Calculated properties

compound; symmetry; system; functional; result
NbSc₂N₃; I4/mmm; -; LAK; mean atomic volume 11.3 Å³ per atom
Hf2Ta3CuC4N2; R-3m; (0001) surface; DFT (r2SCAN); E_surf 1.29 J/m²